Computed values

r2SCAN run on Tm2Ru2O7 in Fd-3m finished: electrons per atom (filled shells, Tm 5d) = 1.1, band centre from the valence band top (filled shells, Tm 5d) = -4.79 eV, electrons per atom (filled shells, Ru 4d) = 5.8, band centre from the valence band top (filled shells, Ru 4d) = -3.65 eV, electrons per atom (filled shells, O 2p) = 4.9, band centre from the valence band top (filled shells, O 2p) = -4.36 eV